{"formula": "SrTiO3(001) (tetragonal, SrO-terminated), bare before adsorption of 7.4 HF per nm²", "case": "removal of one surface atom as H2O(g), simulation cell with a 1.21 nm² cross-section parallel to the surface", "xc": "rev-vdW-DF2//r2SCAN+rVV10", "remark": "not checked against measurements; a rebuilt layer, which a real surface needn't reach; an upper bound", "removal energy (at the easiest site found, with any ligands taken from the surface) [eV]": 0.97}
{"formula": "α-GaN", "case": "interstitial Ta (Ta_i), spin-polarized, total moment 0 μB at charge state +3 and 1 μB at charge state +2", "xc": "DD-r2SCAN", "remark": "the same atoms are lower as another defect; such values missed their lab check", "relaxation energy (charge +3, from the geometry of charge +2) [eV]": 0.67, "Huang Rhys factor (charge +3, from the geometry of charge +2)": 28, "effective phonon energy (charge +3, along the +3/+2 configuration coordinate) [meV]": 20, "relaxation energy (charge +2, from the geometry of charge +3) [eV]": 0.65, "Huang Rhys factor (charge +2, from the geometry of charge +3)": 37, "effective phonon energy (charge +2, along the +3/+2 configuration coordinate) [meV]": 14}
{"formula": "bare CuO(111)", "case": "reaction CuCl2(PMe3)* + 2 H* (on O) → Cu vacancy holding 2 H + CuCl2(PMe3)(g) at a top Cu atom (originally bonded to 3 O), 1.39 nm² cell", "xc": "HSE06-D3(BJ)//r2SCAN+rVV10", "remark": "not checked against measurements; a state may be metastable; another spin state is close in energy; r2SCAN+rVV10 distorts this crystal's cell", "desorption energy of the etch product [eV]": 2.68}
{"formula": "polar o-Hf0.5Zr0.5O2 co-doped on the cation sublattice with La (6.25%) and W (3.12%)", "case": "0 GPa, one Zr15Hf14La2WO64 quasirandom supercell, spatially uniform +P to −P switching, tetragonal pathway", "xc": "r2SCAN+rVV10", "remark": "this method missed its lab check; real films switch at far lower fields", "intrinsic coercive field from the path's steepest slope (forward) [MV/cm]": 9.9, "intrinsic coercive field from the path's steepest slope (backward) [MV/cm]": 11.6}
{"formula": "hydroxylated α-Al2O3(0001), with 5.1 terminal OH and 5.1 bridging OH per nm²", "case": "recoil ejection of Al(OH) from the surface, 1.37 nm² cell, 0 K, initial velocity along the outward normal given to the whole Al(OH) unit, which is anchored by 3 Al-O bonds and whose Al sits 2.31 Å below the top atom", "xc": "r2SCAN+rVV10 on r2SCAN geometries", "remark": "not checked against measurements", "frozen-atom removal energy (to take neutral Al(OH) far away with every atom frozen) [eV]": 11.31}
{"formula": "amorphous indium gallium zinc oxide with an atomic ratio of In:Ga:Zn = 1:4:1", "case": "O atom (neighbours Ga at 1.99 Å (which has 5 O), Ga at 2.00 Å (5 O), In at 2.11 Å (5 O)), quenched structure 8, no defects, broadening of 1 eV, energy axis shifted so the ZnO peak matches experiment", "xc": "LAK with a full core hole on r2SCAN geometries", "remark": "such values missed their lab check; a learned potential made the glass", "onset of the O K-edge absorption (where the cross-section reaches 0.25 Mb) [eV]": 531.72, "centroid of the O K-edge absorption (over 528 to 548 eV) [eV]": 538.61, "peak energy of the O K-edge absorption (1st of 4 peaks) [eV]": 533.1, "peak energy of the O K-edge absorption (2nd of 4 peaks) [eV]": 534.4, "peak energy of the O K-edge absorption (3rd of 4 peaks) [eV]": 538.4, "peak energy of the O K-edge absorption (4th of 4 peaks) [eV]": 541.9}
{"formula": "TiCl4(a) → TiCl3(a) + Cl(a) on Al-terminated Al3Ti(110) predosed to a coverage of 17.9 Ti atoms/nm²", "case": "1.4 nm² of surface per periodic cell", "xc": "optB88-vdW//rev-vdW-DF2", "remark": "the same calculation in rev-vdW-DF2 missed its lab check on clean surfaces' barriers; the surface itself rearranges; the program warned about an electronic state; it may split as it lands", "activation barrier from the adsorbed reactant [eV]": 0.02}
{"formula": "the gas-phase dissociative ionization e⁻ + MgH(NiPr2) → MgH + NiPr2⁺ (rearranged) + 2 e⁻", "xc": "B2GP-PLYP-D3(BJ)//ωB97X-D3(BJ)", "remark": "not checked against measurements", "thermochemical threshold energy at 0 K [eV]": 7.71}
{"formula": "bare monoclinic HfO2(001)", "case": "surface O atom (bonded to 3 Hf; 2.7 Å below the adsorbate-free surface's top heavy atom) beside intact adsorbed Cl2, coverage 0.95 per nm²", "xc": "PBEsol ΔSCF on r2SCAN+rVV10 geometries", "remark": "its lab check passed, but had no case like this; the surface is metastable, as it has a lower form; partly dissociated, with a bond stretched by over 18%; at best metastable, as a reacted form is lower; a bond of the surface opens", "core-level O 1s binding energy (from the vacuum level of the adsorbate-free surface, calibrated to one measured line) [eV]": 535.82, "core-level O 1s binding-energy shift (relative to the substrate's own line) [eV]": -0.36}
{"formula": "silicon dangling bond with three oxygen back bonds near the interface between SiO2 and Si(001) (model 2)", "case": "2.6 Å into the amorphous SiO2 from interface 1, total charge 0, reaction: Si• + HCl → Si-Cl + H", "xc": "r2SCAN meta-GGA", "remark": "one path at one site in one model; not checked against measurements", "reaction energy from separated reactants to separated products [eV]": -0.02}
{"formula": "aqueous conversion of [Pb(C2H3N3)2(H2O)3]²⁺ (roughly square pyramidal, singlet, ligand bound by 2 ring N, protonated at ring N ×2) to [Pb(C2H3N3)2(H2O)2]²⁺ (seesaw, singlet, ligand bound by 2 ring N, protonated at ring N ×2)", "case": "balanced by liquid water; ligand, in any protonation state: 1,2,4-triazole", "xc": "LC-ωPBE-D3(BJ)/SMD//B3LYP-D4 with no outer waters", "remark": "not checked against measurements", "standard Gibbs energy change at 25 °C [kJ/mol]": -5.8}
{"formula": "monoclinic ZrO2", "sg": "P21/c", "case": "O self-interstitial (O_i), spin-polarized, total moment 0 μB at charge state +2 and 1 μB at charge state +1", "xc": "HSE06 + one-dimensional multiphonon theory", "remark": "a lower electronic state was found; one charge is never the lowest (negative U); the carrier changes its orbital on the way; the host also self-traps holes; such values missed their lab check badly, and real capture can be far faster", "direct multiphonon capture cross-section at 300 K (hole capture at charge +1) [cm²]": 4.1e-19, "direct multiphonon capture cross-section at 150 K (hole capture at charge +1) [cm²]": 3.6e-21, "direct multiphonon capture cross-section at 450 K (hole capture at charge +1) [cm²]": 3.8e-18, "direct multiphonon capture coefficient at 300 K (hole capture at charge +1) [cm³/s]": 2.6e-12, "activation energy of the capture cross-section near 300 K (hole capture at charge +1) [eV]": 0.16}
{"formula": "MgO", "sg": "Fm-3m", "case": "defect pair of a substitutional Ga impurity at the Mg site and the Mg vacancy (Ga_Mg–V_Mg), charge 0, spin 1/2, about Cs symmetry, nucleus: O with 5 Mg at 2.00 to 2.06 Å, 3.05 Å from the atom with the most spin, mean of 2 alike", "xc": "PBEsol on HSE06 geometries", "remark": "HSE06, which gave the structure, may spread the hole too far", "isotropic ¹⁷O hyperfine coupling a [MHz]": -2.65, "axial ¹⁷O hyperfine coupling b (A∥ = a + 2b) [MHz]": -9.64, "quadrupole coupling eQVzz/h of ¹⁷O [MHz]": 1.05, "net spin on the atom (in its Voronoi cell) [electrons]": 0.064}
{"formula": "the reaction BH2I* → BH2* + I* on Mo(111)", "xc": "optB88-vdW//rev-vdW-DF2", "remark": "not checked against measurements", "reaction energy (each species adsorbed separately) [eV]": -3.64}
{"formula": "single Ru adatom on a pseudomorphic Ru monolayer on Pt(111)", "xc": "RPBE", "remark": "the same calculation in r2SCAN+rVV10 missed its lab check on metal adatoms; the added element's arrangement is assumed", "adsorption energy from the free atom (negative if bound) [eV]": -5.794}
{"formula": "amorphous indium gallium zinc oxide with an atomic ratio of In:Ga:Zn = 3:1:1", "case": "O atom (bonded to 2 Ga and 1 Zn; 3.56 Å from the defect) at interstitial H (charge -1; as H on metal; nearest metals In at 1.8 Å, In at 1.9 Å, In at 3.1 Å, In at 3.3 Å and Ga at 3.4 Å)", "xc": "HSE06 on r2SCAN geometries", "remark": "such values missed their lab check; a learned potential made the glass; usually not the lowest form at this charge", "quadrupole coupling C_Q of ¹⁷O [MHz]": 6.31}
{"formula": "Ti:HfO2 in the antipolar Pbca phase, 12.5 cation% Ti", "case": "Hf28Ti4O64 SQS supercell, one configuration, matched to the polar phase's (111) plane at 0% biaxial strain, own lowest-energy orientation", "xc": "r2SCAN+rVV10", "remark": "not checked against measurements", "shortest edge of the pseudocubic cell [Å]": 4.958, "middle edge of the pseudocubic cell [Å]": 5.018, "longest edge of the pseudocubic cell [Å]": 5.199}
{"formula": "polar orthorhombic (Pca21) HfO2 with Ce on 6.25% of the cation sites", "case": "clamped to the polar phase's (001) plane at +3% biaxial strain, in its own lowest orientation, one quasi-random Hf30Ce2O64 cell", "xc": "DFT-LDA", "remark": "not checked against measurements", "computed band gap (counting any defect levels) [eV]": 2.03}
{"formula": "p(2×2) buckled-dimer reconstruction of clean Ge(100)", "case": "band of the antisymmetric deformation of CH3 bonded to N (mixed with the umbrella of CH3 bonded to N; 16 modes per cell) at the reacting site after the step Hf(NMe2)4 → Hf(NMe2)3* + NMe2*, cell covering 1.3 square nanometres", "xc": "DFT (PBEsol)", "remark": "not checked against measurements; another conformer than in r2SCAN+rVV10; the product may have lower forms", "infrared intensity (per cell, field normal to the surface) [km/mol]": 29}
{"formula": "molybdenite (MoS2)", "sg": "P63/mmc", "case": "defect pair of a substitutional F impurity at the S site and interstitial H (F_S–H_i), 2H polytype, at the measured lattice, charge -1, Cs symmetry, local vibrational mode: the 3rd highest of 4", "xc": "r2SCAN meta-GGA", "isotope shift of the harmonic wavenumber (D in place of the defect's H) [cm-1]": -245.6, "harmonic H/D wavenumber ratio (D in place of the defect's H)": 1.392}
{"formula": "HfC", "sg": "Fm-3m", "case": "vacancy-assisted Sn migration, on the C sublattice, in a pair with one C vacancy", "xc": "r2SCAN meta-GGA", "Bader charge of Sn (at the transition state) [e]": -0.50, "magnetic moment of Sn (at the transition state) [μB]": 0, "relaxation volume (at the transition state) [Å³]": 26.3, "shortest Sn-C distance (at the transition state) [Å]": 2.16, "shortest Sn-Hf distance (at the transition state) [Å]": 2.58}
{"formula": "Ta(110) (clean surface)", "case": "surface Ta atom (bonded to 2 H and 10 Ta; level with the adsorbate-free surface's top heavy atom; one of 2 alike) beside reacted GeH4 (split into GeH (on Ta) and 3 × H (on Ta)), at a coverage of 0.81/nm²", "xc": "r2SCAN ΔSCF on r2SCAN+rVV10 geometries", "remark": "its lab check passed, but had no case like this; other products may be lower", "core-level Ta 4f7/2 binding energy (from the Fermi level, calibrated to one measured line) [eV]": 22.06, "core-level Ta 4f7/2 binding-energy shift (relative to the substrate's own line) [eV]": 0.49, "initial-state part of the Ta 4f7/2 shift (relative to the substrate's own line) [eV]": 0.56, "final-state (screening) part of the Ta 4f7/2 shift (relative to the substrate's own line) [eV]": -0.07}
{"formula": "reaction Rh(cod)(Cp)* + H* → Rh(cod)* + CpH* on Rh(211) precovered with 11.2 H per nm²", "case": "1.78 nm² cell, cod: 1,5-cyclooctadiene", "xc": "RPBE//rev-vdW-DF2", "remark": "an adsorbate's ring lies on the surface, and has nearly left its metal; the barrier may be too high, as the path starts above the reactants' lowest state; the barrier may be too low, as DFT didn't follow the whole path; DFT didn't follow the whole path", "activation barrier from the separately adsorbed reactants [eV]": 2.03}
{"formula": "HNMe2 adsorbed on bare diamond(100), with symmetric dimers (2×1)", "case": "adsorbed without dissociation, 0.99/nm²", "xc": "rev-vdW-DF2//r2SCAN+rVV10", "remark": "the same calculation in r2SCAN+rVV10 missed its lab check; electrons probably enter the slab's conduction band, so it's sensitive to the cell and method", "adsorption energy (negative if bound) [eV]": -0.95}
{"formula": "amorphous In-Zn oxide (In:Zn = 2:1)", "case": "In atom (bonded to 6 O at 2.15 to 2.30 Å), defect-free, quenched sample 5", "xc": "HSE06 on r2SCAN geometries", "remark": "such values missed their lab check, which had only other elements; a learned potential made the glass", "quadrupole coupling C_Q of ¹¹⁵In [MHz]": 94}
{"formula": "MgZn3Se4", "sg": "P-43m", "case": "substitutional Ni impurity at the Mg site (Ni_Mg), alloy with ordered site occupancies", "xc": "r2SCAN meta-GGA", "Bader charge of the Ni atom (defect charge +1) [e]": 0.73, "Bader charge of the Ni atom (defect charge 0) [e]": 0.73, "Bader charge of the Ni atom (defect charge -1) [e]": 0.45}
{"formula": "zinc-blende InP", "sg": "F-43m", "case": "Sn on In's site next to a vacancy of P, charge 0, atom: Sn with 3 P at 2.60 to 2.64 Å, part of the defect", "xc": "HSE06 ΔSCF on r2SCAN geometries", "remark": "such values missed their lab check, which had only other elements; one k-point can split like atoms by about 0.3 eV", "core-level Sn 3d binding-energy shift (relative to Sn on In's site at charge +1) [eV]": -1.25}
{"formula": "gaseous SiEtCl", "case": "name: chloro(ethyl)silicon", "xc": "G0W0@ωB97X-D3(BJ)//ωB97X-D3(BJ)", "binding energy of occupied level 7 (counted from the highest, with levels of like energy grouped) [eV]": 15.7, "binding energy of occupied level 8 (counted from the highest, with levels of like energy grouped) [eV]": 16.3}
{"formula": "Rh(CH2CHCH2)(CO)2 adsorbed on a MnP-type RhSi(011) slab (axes b < a < c), Si-terminated and precovered with 12.6 Si per nm²", "case": "1.58 nm² of surface per periodic cell", "xc": "RPBE//rev-vdW-DF2", "remark": "the same calculation in rev-vdW-DF2 missed its lab check on clean surfaces; an adsorbed state may be short-lived; the search may have missed a lower arrangement of the layer", "adsorption energy (negative if bound) [eV]": -0.61, "change in adsorption energy from the clean surface (positive if weaker) [eV]": 0.43}
{"formula": "gaseous In(NCO)2", "case": "name: bis(isocyanato)indium", "xc": "binary-encounter-Bethe (BEB) theory on G0W0 levels//ωB97X-D3(BJ)", "remark": "this method missed its lab check", "peak total electron-impact ionization cross section [Å²]": 13.4}
{"formula": "bare Au(111)", "case": "ordered monolayer of the phosphonic acid C18H39O3P (R-PO(OH)2 → RPO3* + H2, R = octadecyl), 3.92 molecules per nm², 2 per cell", "xc": "optB88-vdW on rev-vdW-DF2 geometries", "remark": "not checked against measurements; without the herringbone reconstruction", "reaction energy per molecule (from the uncoated surface and the gas, negative if favourable) [eV]": -0.85}
{"formula": "α-cristobalite SiO2(101) surface with 4.9 single silanol groups per nm²", "case": "loss peak (mostly the O-H stretch of hydrogen-bonded OH bonded to Si) in the infrared difference spectrum (after less before, reacting groups only, field normal to the surface, 20 cm-1 line width) of the step O-HfCl3* + MeNH2 → O-HfCl2(NHMe)* + HCl (earlier: HfCl4 binds at O-H and loses Cl as HCl), cell covering 1.6 square nanometres", "xc": "r2SCAN+rVV10", "remark": "such values missed their lab check in r2SCAN+rVV10; the product may have lower forms", "harmonic wavenumber [cm-1]": 3634}